Calculated properties

HfO₂ (orthorhombic, Pbcn, non-polar) with 3.12% of the cations replaced by Sr, 1.56% of the O sites emptied to compensate and 1.56% of the O sites left vacant uncompensated, stress-free, one quasi-random Hf31SrO62 cell / r2SCAN meta-GGA (remark: not checked against measurements) / pseudocubic lattice parameter, shortest axis 4.921 angstrom / intermediate pseudo-cubic cell parameter 5.227 angstrom / longest pseudocubic lattice parameter 5.727 angstrom
amorphous ternary oxide containing indium and zinc in a mole ratio of 5 to 1, O atom (neighbours Zn at 1.96 Å (which has 4 O), In at 2.11 Å (5 O), In at 2.19 Å (6 O), In at 2.22 Å (6 O)), defect-free, quenched sample 3 / LAK ΔSCF on r²SCAN geometries (remark: not checked against measurements; a learned potential made the glass) / O 1s BE shift vs. mean O BE of the defect-free film 0.06 eV
rutile SnO₂, Cr_Sn, charge +1, spin 1/2, about D2h symmetry / PBEsol on HSE06 geometries (remark: the ground state is unsure) / net unpaired spin on all chromium atoms combined 1.11 electrons / net unpaired spin on all oxygen atoms combined -0.16 electrons / net unpaired spin on all tin atoms combined 0.05 electrons
V₂AlC (space group P6₃/mmc), MAX-phase structure, in shear on (10-10) along [-12-10], other stresses relaxed / r2SCAN meta-GGA / separation of the neighboring aluminum atoms pulled apart most when sheared to 17.5% strain 3.167 angstrom / separation of the neighboring aluminum atoms pulled apart most when sheared to 21% strain 3.235 angstrom / separation of the neighboring aluminum atoms pulled apart most when sheared to 24.5% strain 3.305 angstrom / separation of the neighboring aluminum atoms pulled apart most when sheared to 26.2% strain 3.340 angstrom / separation of the neighboring aluminum atoms pulled apart most when sheared to 28% strain 3.377 angstrom
Mo (space group Im-3m), ordered alloy with Pb on 1 of 16 Mo sites, neutral Mo15Pb cell of symmetry Pm-3m, in tension along [100], other stresses relaxed / r2SCAN meta-GGA / σ_true (tension, ε = 1%) 3.04 GPa / σ_true (tension, ε = 2.5%) 7.26 GPa / σ_true (tension, ε = 5%) 13.4 GPa / σ_true (tension, ε = 7.5%) 18.1 GPa / σ_true (tension, ε = 10%) 21.1 GPa / σ_true (tension, ε = 12.5%) 22.1 GPa
pristine In₀.₅Ga₀.₅As(110), reacted O3 (split into O2 (on As and Ga) and O (on As and Ga)), coverage 0.69 per nm² / r²SCAN on r²SCAN+rVV10 geometries (remark: the alloy is an ordered stand-in; other products may be lower) / vacuum-level shift upon adsorption (vs. the adsorbate-free surface) -0.05 eV
cubic BN (F-43m) with a 3.12% Sn fraction on the B sublattice (2.7×10²¹ cm⁻³), periodic array of neutral dopants, at the undoped r2SCAN lattice, no spin-orbit coupling / LAK on r²SCAN geometries (remark: the same calculation in HSE06 missed its lab check) / Fermi level position with respect to the valence band edge (EF − Ev) 5.942 eV / electron conductivity effective mass 0.495 mₑ / bare free-carrier plasmon energy 2.72 eV
amorphous ternary oxide containing gallium and zinc in a mole ratio of 5 to 1, O atom (bonded to 3 Ga; 2.79 Å from the defect) at an O vacancy (charge 0; the missing O was bonded to 2 Ga and 1 Zn; nearest metals Ga at 1.6 Å, Ga at 1.6 Å, Zn at 2.3 Å, Ga at 2.9 Å and Ga at 3.2 Å) / HSE06 on r²SCAN geometries (remark: such values missed their lab check; a learned potential made the glass) / ¹⁷O quadrupole coupling C_Q (eQV_zz/h) 5.65 MHz
monoclinic HfO₂, Ca_Hf–N_O pair, charge +3, at a 3-fold site of O, C1 symmetry, local vibrational mode: the highest of 2 / RPBE at r²SCAN's lattice (remark: its lab check passed, but had no case like this; the structure may be metastable in r2SCAN) / harmonic wavenumber for a supercell of 96 lattice sites with single-k-point sampling 969 cm^-1
HfSiO₄ (space group I4₁/amd), Al_Si–P_Si pair, charge -1, spin 1/2, about C1 symmetry, nucleus: Si with 4 O at 1.62 to 1.63 Å, 5.5 Å from the atom with the most spin / HSE06 hybrid DFT (remark: this charge is never the stable one; the isotropic part lacks core polarization) / isotropic part of the ²⁹Si hyperfine tensor -1.66 MHz / axial spin-dipolar term b of the ²⁹Si A-tensor (A∥ = a_iso + 2b) -0.21 MHz
amorphous ternary oxide containing gallium and zinc in a mole ratio of 1 to 2, Zn atom (bonded to 4 O; to 5 O without the defect; 2.96 Å from the defect) at interstitial H (charge -1; as H on metal; nearest metals Zn at 1.7 Å, Ga at 1.7 Å, Zn at 2.7 Å, Zn at 3.0 Å and Zn at 3.1 Å) / LAK on r²SCAN geometries (remark: such values missed their lab check; a learned potential made the glass; usually not the lowest form at this charge; the sign means little, as η is near 1) / zinc-67 quadrupolar coupling C_Q -8.3 MHz
a-InGaZnO (In:Ga:Zn = 2:1:3), O atom (bonded to 2 In and 1 Zn; 3.38 Å from the defect) at an O vacancy (charge 0; the missing O was bonded to 2 In and 1 Zn; nearest metals In at 1.7 Å, In at 2.2 Å, Zn at 2.4 Å, In at 3.0 Å and In at 3.1 Å) / LAK on r²SCAN geometries (remark: such values missed their lab check; a learned potential made the glass) / ¹⁷O quadrupole coupling C_Q (eQV_zz/h) 5.07 MHz
InP:Sb (F-43m, N_Sb = 6.1×10²⁰ cm⁻³, 3.12% of P sites), periodic array of neutral dopants, at the undoped r2SCAN+rVV10 lattice, no spin-orbit coupling / HSE06 on r²SCAN geometries (remark: this method missed its lab check) / calculated doped-minus-undoped band gap difference using the host-like band edges -0.038 eV
β-Si₃N₄(0001) with 6.0 NH₂/nm² and 6.0 NH/nm², band of the bend of NH bonded to two Si (the 3rd highest in wavenumber of 4 such; one mode per cell) at the reacting site after the step N-H* + SiCl4 → N-SiCl3* + HCl, 1.5 nm² cell / DFT (PBEsol) (remark: such values missed their lab check in r2SCAN+rVV10; the product may have lower forms) / harm. freq. 1136 cm^-1
gas-phase ligand exchange between TiH₃I and SiH₄ to form TiH₄ and SiH₃I / transition-state theory with Eckart tunneling on CCSD(T)//ωB97X-D3(BJ) (remark: not checked against measurements; its basis overbinds saddles with such heavy atoms, so the barrier is probably too low) / log₁₀ of the second-order rate constant (cm³ molecule⁻¹ s⁻¹) in the infinite-pressure limit at 100 °C -28.5 / log₁₀ of the second-order rate constant (cm³ molecule⁻¹ s⁻¹) in the infinite-pressure limit at 200 °C -24.4 / log₁₀ of the second-order rate constant (cm³ molecule⁻¹ s⁻¹) in the infinite-pressure limit at 300 °C -21.8 / log₁₀ of the second-order rate constant (cm³ molecule⁻¹ s⁻¹) in the infinite-pressure limit at 400 °C -19.9
Ir(100): cyclo[CH₂CH₂CH₂CH₂CH₂CH₂]* → cyclo[CH₂CH₂CH₂CH₂CH₂CH]* + H* / optB88-vdW//rev-vdW-DF2 (remark: the same calculation in rev-vdW-DF2 missed its lab check) / forward activation barrier from the adsorbed reactant 0.45 eV / apparent activation energy relative to the gas-phase reactant -0.37 eV
hydroxylated monoclinic ZrO2(001), with 7.5 bridging OH per nm², band of the bend of OH bonded to two Zr (the 3rd highest in wavenumber of 4 such; 3 modes per cell) at the reacting site after the step O-H* + MoO2Cl2 → O-MoO2Cl* + HCl, 1.1 nm² cell / rev-vdW-DF2 (remark: not checked against measurements; the product may have lower forms) / IR band intensity per simulation cell (electric field along the surface normal) 23 km/mol
Zr-doped wurtzite ZnO with Zr on 2.08% of cation sites and charge-compensating vacancies on 2.08% of cation sites, stress-free, one quasi-random Zn46ZrO48 cell / r2SCAN meta-GGA (remark: not checked against measurements) / lattice constant a 3.255 angstrom / cell parameter c 5.152 angstrom
the reaction SiCH3* + H* → CH4* + Si* on Mo/Si-terminated tetragonal MoSi2(110) / harmonic transition-state theory on RPBE//rev-vdW-DF2 / log10 of the forward reaction rate per site in s⁻¹ at unit coverages and 200 °C -11.1 / log10 of the forward reaction rate per site in s⁻¹ at unit coverages and 300 °C -7.0 / log10 of the forward reaction rate per site in s⁻¹ at unit coverages and 400 °C -4.1 / lg(k_rev/s⁻¹) at 300 °C, site-normalised, unit coverages -5.9
amorphous Zr2Al2O7, one triplet O2 molecule / transition-state theory on PBE0-D3(BJ) on r²SCAN+rVV10 geometries (remark: not checked against measurements; a learned potential made the glass; the search can miss sites where the gas takes an electron or reacts; for the intact gas, which may also react with the glass; may be too low, as a cell with no path isn't counted; uncertain by an order of magnitude or more; a real film may be far more permeable; in some cells the gas is partly an ion, which semilocal DFT favours, or some of the gas's spin passes to the glass, or a lower path may be missing) / decadic logarithm of the gas permeability coefficient in mol/(m s Pa), low-concentration limit, 25 °C, median of 3 model cells -94.2 / decadic logarithm of the gas permeability coefficient in mol/(m s Pa), low-concentration limit, 200 °C, median of 3 model cells -65.2 / decadic logarithm of the gas permeability coefficient in mol/(m s Pa), low-concentration limit, 400 °C, median of 3 model cells -50.4
amorphous ternary oxide containing indium and gallium in a mole ratio of 1 to 1, In atom (bonded to 6 O; 3.93 Å from the defect) at an O vacancy (charge +2; the missing O was bonded to 3 In and 1 Ga; nearest metals In at 2.4 Å, In at 2.5 Å, Ga at 2.7 Å, In at 2.7 Å and Ga at 3.2 Å) / LAK on r²SCAN geometries (remark: such values missed their lab check, which had only other elements; a learned potential made the glass; the structure isn't a minimum in HSE06) / ¹¹⁵In quadrupolar coupling constant C_Q 120 MHz
Zn_6/1T-PtSe₂ (monolayer), unreacted with the surface / rev-vdW-DF2 (remark: the same calculation in r2SCAN+rVV10 missed its lab check; a larger cell may hold a lower, longer shape; the flat form isn't level) / heaped or upright minus flat-lying energy difference -0.01 eV
reaction Ru(EtCp)2* → Ru(cyclo[C(CH2CH3)CCHCHCH])(EtCp)* + H* on Ru(10-15) precovered with 5.9 O per nm², 1.69 nm² cell / harmonic transition-state theory on optB88-vdW//rev-vdW-DF2 (remark: the same calculation in rev-vdW-DF2 missed its lab check on clean surfaces' barriers; the layer rearranges into a higher form than its reference, and a lower one may exist; an adsorbate's ring lies on the surface, and has nearly left its metal; an adsorbed state may be short-lived; the search may have missed a lower arrangement of the layer; may be too fast, as any rise to the separated fragments isn't counted) / log10 of the forward rate constant in s⁻¹ at 200 °C 6.1 / log10 of the forward rate constant in s⁻¹ at 300 °C 7.4 / log10 of the forward rate constant in s⁻¹ at 400 °C 8.4
amorphous ternary oxide containing gallium and zinc in a mole ratio of 1 to 1, Ga atom (neighbours O at 1.82, 1.90, 1.98 and 2.25 Å; H at 1.67 Å; nearest metal Zn at 2.87 Å; 1.67 Å from the defect) at an O vacancy holding two H (charge 0; as two H on metals; the missing O was bonded to 2 Ga and 1 Zn; nearest metals Ga at 1.8 Å, Zn at 2.0 Å, Zn at 3.0 Å, Zn at 3.1 Å and Ga at 3.2 Å) / r2SCAN meta-GGA (remark: such values missed their lab check; a learned potential made the glass; includes a lasting rearrangement of the glass) / C_Q (e²qQ/h) of ⁷¹Ga -16.1 MHz / quadrupolar asymmetry parameter ηQ 0.57